Rb₂LiCuCl₄ in Fddd
functional: r2SCAN+rVV10
rubidium 4p occupation number per atom: 6.0
mean energy of the filled rubidium 4p states measured from the valence band edge: -11.01 eV
copper 3d occupation number per atom: 9.9
mean energy of the filled copper 3d states measured from the valence band edge: -0.60 eV
chlorine 3p occupation number per atom: 5.7
mean energy of the filled chlorine 3p states measured from the valence band edge: -3.66 eV

Pd₂InS₃ in P3̄m1
functional: r²SCAN
enthalpy of formation: -0.46 eV per atom

SrNi₁₂B₆ in R3̄m
functional: r²SCAN
stiffness matrix element C11: 322 GPa
stiffness matrix element C12: 117 GPa
stiffness matrix element C13: 118 GPa
stiffness matrix element C33: 330 GPa
stiffness matrix element C44: 107 GPa
stiffness matrix element C14: -11.7 GPa

TaNb₂Rh₃ in P4/mmm
functional: r²SCAN
R(450 nm): 60 %
R(550 nm): 63 %
R(633 nm): 59 %
R(650 nm): 58 %

Mn₅NiRh₄ in P4/mmm
functional: r²SCAN
L*: 78
a*: 3
CIELAB b*: 10
C* value in CIELAB color space: 10

Hf₂PtSi₂ in P4/mbm
functional: r²SCAN
enthalpy of formation: -0.99 eV per atom

Ca₅YIn₆ in Immm
functional: r²SCAN
Ca 3d projected DOS at the Fermi level (states/eV per Ca atom): 0.34
Y 4d projected DOS at the Fermi level (states/eV per Y atom): 0.74
In 5s projected DOS at the Fermi level (states/eV per In atom): 0.045
In 5p projected DOS at the Fermi level (states/eV per In atom): 0.46

Y₈PtGe₃Te₄ in R3̄m
functional: r2SCAN+rVV10
Fermi-level density of states: 0.37 per eV per atom

SrCaCu4 in Immm
functional: r²SCAN
ε_1 at 633 nm: -5.5
ε″(633 nm): 9.3

C₂₂H₃₄Al₂N₂ in P1̄
functional: r2SCAN+rVV10
average Bader volume of N: 13.9 Å^3
average Bader volume of H: 6.9 Å^3
average Bader volume of Al: 4.8 Å^3
average Bader volume of C: 12.0 Å^3

CaLaPdPt in F4̄3m
functional: r²SCAN
shortest Ca–Pd bond length: 3.10 angstrom
shortest Ca–Pt bond length: 3.10 angstrom
shortest La–Pd bond length: 3.10 angstrom

calcium molybdate in I4₁/amd
functional: r²SCAN
Pugh's ductility index (B/G): 2.70
longitudinal sound velocity: 5.65 km/s
transverse speed of sound: 2.81 km/s
average sound velocity: 3.16 km/s
Debye temperature (Θ_D): 382 K
minimum lattice thermal conductivity: 1.0 W/(m·K)
lab value: CaMoO4 (I41/a): longitudinal speed of sound 5.634 km/s (293 K, Hill average from single-crystal elastic constants), transverse speed of sound 3.06 km/s (293 K, Hill average from single-crystal elastic constants), Debye temperature 432.8 K (298 K, from elastic constants, Hill average from single-crystal elastic constants, ultrasonic pulse)

ytterbium(II) fluoride in P4₂/mnm
functional: r²SCAN
average interband contribution to Im(ε) in the 800–2500 nm range: 0.28

La4SiTe2S in P2/m
functional: r2SCAN+rVV10
enthalpy of formation: -1.79 eV per atom

FrAgH2 in Fd-3m
functional: HSE06
calculated energy gap: 3.37 eV

BaAg₃Si in I4mm
functional: r²SCAN
V_zz(Ba): -4.28 ×10²¹ V/m²
electric field gradient asymmetry η at the barium nucleus: 0.00
abs(C_Q) for Ba: 24.4 MHz
highest-frequency Ba NQR line: 12.2 MHz
V_zz(Si): 1.68 ×10²¹ V/m²
electric field gradient asymmetry η at the silicon nucleus: 0.00

BaGa₂Sb₂ in Pnma
functional: r2SCAN+rVV10
splitting of the top two valence bands: 0.00 eV

Y₆Ru₅Zn in Cmmm
functional: r²SCAN
average Bader charge of Y: 1.50 e
average Bader charge of Ru: -1.63 e
average Bader charge of Zn: -0.88 e

CrFePd₁₄ in P4/mmm
functional: r²SCAN
V_zz(Cr): 1.28 ×10²¹ V/m²
electric field gradient asymmetry η at the chromium nucleus: 0.00
abs(C_Q) for Cr: 4.65 MHz
highest-frequency Cr NQR line: 2.33 MHz
V_zz(Fe): -1.57 ×10²¹ V/m²
electric field gradient asymmetry η at the iron nucleus: 0.00

BaPdBiSb in Cmcm
functional: r2SCAN+rVV10
resistivity–mean free path product along the worst axis: 59.8 ×10⁻¹⁶ Ω m²

Y₄SiTe₂S in P2/m
functional: r2SCAN+rVV10
calculated energy gap: 0.00 eV

FrPdH in Cmcm
functional: r2SCAN+rVV10
CBM effective mass: 0.60 mₑ

FeRh4Ga3 in P4/mmm
functional: r²SCAN
Fe 3d projected DOS at the Fermi level (states/eV per Fe atom): 0.55
Rh 4d projected DOS at the Fermi level (states/eV per Rh atom): 0.32
Ga 4s projected DOS at the Fermi level (states/eV per Ga atom): 0.009
Ga 4p projected DOS at the Fermi level (states/eV per Ga atom): 0.090

CeYO₂Br₂ in P4mm
functional: r2SCAN+rVV10
shortest Y–O bond length: 2.25 angstrom
shortest Ce–O bond length: 2.34 angstrom
shortest Ce–Br bond length: 3.20 angstrom
shortest Y–Br bond length: 3.22 angstrom